DFT results

## reaction Mo(CH2CHCH2)Cp(CO)2(g) + 16/3 O3(g) → Mo(s) + 8 CO2(g) + 2 CO(g) + 5 H2(g)
ωB97M-V with measured sublimation enthalpies results
remark: this method missed its lab check
ΔHr at 298 K: -43.09 eV

## fluorinated monoclinic HfO2(001), with 7.6 bridging F per nm², surface O atom (bonded to 2 Hf, and to Si of the adsorbate; 0.1 Å below the adsorbate-free surface's top heavy atom) beside reacted Si(OEt)4 (split into C6H15O3Si (on Hf and O) and C2H5O (on Hf)), coverage 0.95 per nm²
r²SCAN ΔSCF on r²SCAN+rVV10 geometries results
remark: its lab check passed, but had no case like this; one of several forms of this termination; the surface is metastable, as it has a lower form; other products may be lower
BE(O 1s) relative to E_vac of the surface prior to adsorption (single-line experimental calibration): 537.48 eV
XPS chemical shift of O 1s from the substrate component: 1.04 eV
O 1s CLS in the initial-state approximation, relative to the substrate peak: 0.33 eV
screening component of the substrate-referenced oxygen 1s binding-energy shift: 0.71 eV

## an O vacancy near the interface of orthorhombic HfO2(100) on amorphous SiO2, 5.7 Å into the amorphous SiO2 from interface 1, at a site bonded to 2 Si
HSE results
remark: one site in one model; a metastable level; includes a wider rearrangement of the stack; this method missed its lab check; includes rebonding
vertical trap level above EV of orthorhombic HfO₂ for charge +2 to +1: 5.88 eV
E_relax after vertical transition (+2 → +1): 2.81 eV
vertical trap level above EV of orthorhombic HfO₂ for charge +1 to +2: 0.47 eV
E_relax after vertical transition (+1 → +2): 2.60 eV
ΔQ (+2/+1): 6.2 amu^½ Å

## interstitial H in amorphous In-Sn-Zn oxide (In:Sn:Zn = 4:1:1), 150-atom sample no. 5
r²SCAN results
remark: a learned potential made the glass; not checked against measurements; the RPA puts such levels lower in energy
E_CBM − ε(+1/-1) for the lowest-energy site at each q (hydride only at q = -1): -1.45 eV

## bare (010)-oriented β-Ga₂O₃ surface, N atom (bonded to 2 H and C, and to Ga of the surface; donating an H bond to O) of intact adsorbed aniline, surface concentration Γ = 0.73 nm⁻²
PBEsol ΔSCF on r²SCAN+rVV10 geometries results
remark: not checked against measurements; the surface is metastable, as it has a lower form
N 1s XPS chemical shift vs. N bonded to 2 H and C in gas-phase aniline (C6H5NH2): 0.83 eV

## reaction ScCp2Cl* → ScCpCl* + (Cp)* on Sc/Si-terminated ScSi(010) (axes c < a < b)
harmonic transition-state theory on optB88-vdW//rev-vdW-DF2 results
remark: the same calculation in rev-vdW-DF2 missed its lab check on barriers; DFT didn't follow the whole path
lg(k_fwd/s⁻¹) at 200 °C: 10.3
lg(k_fwd/s⁻¹) at 300 °C: 10.8
lg(k_fwd/s⁻¹) at 400 °C: 11.2
log10 kb (s⁻¹ per site, unit coverages) at 300 °C: 9.6
common logarithm of the reaction probability per molecule striking the surface from the gas at 300 °C: 0.0

## aqueous-phase deprotonation [Sn(C₂H₉N₂)(OH)(H₂O)₃]²⁺ → [Sn(C₂H₈N₂)(OH)]⁺ + H⁺ + 3 H₂O, ligand, in any protonation state: ethylenediamine
ωB97M-V/SMD//B3LYP-D4 with no outer waters and a literature proton hydration energy results
remark: this method missed its lab check; the method's mean absolute error on like measurements is 4.1 log units
pKa (25 °C): -4.7
standard-state reaction Gibbs free energy (25 °C): -26.9 kJ mol⁻¹

## amorphous In-Ga-Zn oxide (In:Ga:Zn = 1:1:2), O atom (bonded to 4 Zn; 2.58 Å from the defect) at an O vacancy holding one H (charge -1; as H on metal; the missing O was bonded to 1 In and 3 Zn; nearest metals Zn at 1.7 Å, In at 1.8 Å, Zn at 2.2 Å, Zn at 2.5 Å and Zn at 3.5 Å)
r²SCAN results
remark: such values missed their lab check; a learned potential made the glass; it may ionize in a larger cell; metals trap two of the electrons, and in HSE06 such forms are almost never as stable as charge +1
¹⁷O quadrupole coupling constant (C_Q): 2.22 MHz
EFG tensor asymmetry: 0.40

## InGaZnO4 (P2/m), Li on Zn's site next to W on In's site, Ga and Zn ordered in rows, charge 0, spin 1, on the In site with 6 O at a mean 2.19 Å, about C1 symmetry, nucleus: W with 6 O at 1.98 to 2.13 Å, part of the defect and with the most spin
DD-PBE0 on HSE06 geometries results
remark: sensitive to the k-mesh
site spin magnetisation (Voronoi-cell integration): 1.532 electrons

## clean (110) facet of NiAl, ordered monolayer of the alcohol C12H26O (R-OH → RO* + ½ H2, R = dodecyl), 1-molecule cell, 4.33 molecules/nm²
rev-vdW-DF2 results
remark: not checked against measurements
ΔE_rxn per molecule (vs uncoated surface + gas, negative if favourable): -1.91 eV
area-normalised energy of reaction between the uncoated substrate and the vapour (negative when exothermic): -8.3 eV/nm²
work function of the bare surface: 4.90 eV

## reaction Al(CH3CH(CH2)CH3)2* + ZrCp2Cl2* → Al(CH3CH(CH2)CH3)2Cl* + ZrCp2Cl* on Al-terminated D023-ZrAl3(110)
r²SCAN+rVV10//rev-vdW-DF2 results
remark: the same calculation in rev-vdW-DF2 missed its lab check
reaction barrier referenced to the separately adsorbed reactants: 0.65 eV

## bare (110) face of InP, Sn atom (in C6H18N3Sn; bonded to 3 N) of reacted Sn(NMe2)4 (split into C6H18N3Sn (on In) and C2H6N (on P)), surface concentration Γ = 0.68 nm⁻²
HSE06 ΔSCF on r²SCAN+rVV10 geometries results
remark: not checked against measurements; other products may be lower
Sn 3d5/2 CLS relative to Sn with 4 N neighbors in gaseous Sn(N(CH3)2)4: -0.99 eV

## sinoite (disilicon dinitride oxide), pair made of P at the Si position and B at the Si position (PSi–BSi), most stable geometry for each charge state
HSE results
remark: the pair may not be bound; it may have changed its form; not checked against measurements
(0/-2) charge transition level above the VBM at -2% biaxial strain in the (001) plane: 5.422 eV

## amorphous multicomponent oxide with In, Ga and Zn cations in a mole ratio of 3:1:2, O atom (neighbours Ga at 1.83 Å (which has 4 O), In at 2.11 Å (5 O), Zn at 2.18 Å (4 O), In at 2.33 Å (6 O); 1.65 Å from the defect) at an O vacancy (charge +2; the missing O was bonded to 1 In, 2 Ga and 1 Zn; nearest metals Zn at 2.2 Å, Ga at 2.3 Å, Ga at 2.4 Å, In at 2.5 Å and Zn at 3.4 Å), convolved with a 1 eV broadening function, energies calibrated on the observed peak of ZnO
LAK with a full core hole on r²SCAN geometries results
remark: such values missed their lab check; a learned potential made the glass
onset energy of the oxygen K-edge NEXAFS spectrum at the 0.25 Mb level: 532.12 eV
spectral centroid Ec of the oxygen K-edge absorption in the range 528 to 548 eV: 538.36 eV
O K-edge XANES peak energy (peak 1 of 3): 534.5 eV
energy of the 2nd of 3 peaks in the O K-edge XANES: 536.9 eV
O K-edge absorption peak energy (3rd of 3 peaks): 543.9 eV

## 4H-silicon carbide (P6₃mc), pair made of vanadium at the Si position and P at the C position, 4H polytype, charge +1, spin 1/2, on the quasi-cubic site of C and the quasi-cubic site of Si, about Cs symmetry, nucleus: C with 3 Si at 1.86 Å and 1 V at 1.96 Å, 1.96 Å from the atom with the most spin, mean of 2 alike
PBEsol on HSE06 geometries results
¹³C isotropic hyperfine parameter a_iso: -10.3 MHz
b(¹³C) (where A∥ = a + 2b): 3.00 MHz
site spin magnetisation (Voronoi-cell integration): 0.021 electrons

## reaction Ru(dmbd)(CO)3* → Ru(CH3C(CH2)C(CH2)CH2)(CO)3* + H* on Al-terminated RuAl(100) precovered with 22.3 Ru per nm², 1.61 nm² cell, dmbd: 2,3-dimethylbutadiene
r²SCAN+rVV10//rev-vdW-DF2 results
remark: the same calculation in rev-vdW-DF2 missed its lab check on clean surfaces' barriers; may include the slab's own magnetism; the search may have missed a lower arrangement of the layer
transition-state energy referenced to the vapour-phase reactant: -5.18 eV

## wurtzite AlN co-doped with Be (8.33% of cation sites) and Hf (8.33% of cation sites), stress-free, single Al₄₀Be₄Hf₄N₄₈ special quasirandom structure, collective polarization reversal through the hexagonal-BN-like intermediate
LDA results
remark: the same calculation in r2SCAN+rVV10 missed its lab check; real films switch at far lower fields
Ec,int from the path's maximum slope, forward direction: 18.2 MV/cm
backward intrinsic coercive field (maximum-slope estimate from the switching path): 19.1 MV/cm

## AuAl2 (Fm-3m), Mn on Al's site
optB86b-vdW on r²SCAN geometries results
remark: not checked against measurements
solution energy of Mn relative to bulk Mn and bulk Al: 1.21 eV

## amorphous multicomponent oxide with In, Ga and Zn cations in a mole ratio of 2:1:2, H atom (of a hydroxyl; nearest O at 0.966 and 2.72 Å; its O has Zn at 2.07 Å (which has 3 O), In at 2.24 Å (6 O), Zn at 2.25 Å (5 O)) at interstitial H (charge -1; as a hydroxyl; nearest metals Zn at 2.6 Å, Zn at 2.7 Å, In at 2.7 Å, Ga at 3.0 Å and Zn at 3.2 Å)
HSE06 on r²SCAN geometries results
remark: such values missed their lab check, which had only other elements; a learned potential made the glass; it may ionize in a larger cell; metals trap two of the electrons, and in HSE06 such forms are almost never as stable as charge +1; includes a lasting rearrangement of the glass
nuclear quadrupole coupling constant C_Q of ²H: 0.307 MHz
EFG tensor asymmetry: 0.04

## gas-phase reaction CoCl2(NCMe) → CoCl2 + MeCN, NCMe: acetonitrile
ωB97M-V//PBE0-D3(BJ) results
remark: this method missed its lab check
ΔGr at 500 K and 1 bar: 19 kJ mol⁻¹
ΔGr at 700 K and 1 bar: -6 kJ mol⁻¹

## the aqueous cleavage of the Si-O bond of SiF3-OSiH3 (a cluster model of SiO2) by water, 2 further explicit waters, in pure water, associative path
LC-ωPBE-D3(BJ)/SMD//B3LYP-D4 results
remark: this method missed its lab check
relative Gibbs energy of TS4 (Si-O bond breaking, 25 °C, separated reactants set to zero): 37.0 kJ mol⁻¹
ΔG(separated reactants → product complex) at 25 °C: 27.6 kJ mol⁻¹

## Cl-substituted rutile GeO₂(110) (initially bare, 0.9 O/nm² replaced, 2 Cl per O), surface unit cell of 1.07 nm²
r²SCAN+rVV10 results
remark: from a provisional projection; sensitive to the slab's thickness
Cl-Ge ICOHP (avg.), added Cl attached to 1 Ge: -6.74 eV
avg. Cl-Ge bond order from ICOBI, added Cl on 1 Ge: 0.83

## amorphous oxide of In and Ga in the atomic ratio 3:1, nearest metal to an H on metal at interstitial H (charge -1)
r²SCAN ΔSCF results
remark: not checked against measurements; a learned potential made the glass; some sites include a lasting rearrangement of the glass; most sites probably have a lower form
Ga 2p XPS BE shift variability between sites where the probed atom is Ga (1 SD, n = 8): 0.22 eV

## perovskite (CaTiO₃)_8 containing 1 Ca-site Ba and 1 Ti-site Zr, single SQS, zero stress, space group P1, pseudocubic axes with a ≤ b ≤ c
PBEsol on r²SCAN+rVV10 geometries results
remark: not checked against measurements
mean Z*aa(O): -3.02 e
⟨Z*bb⟩ of O: -2.88 e
avg. O Born effective charge (BEC, cc component): -2.79 e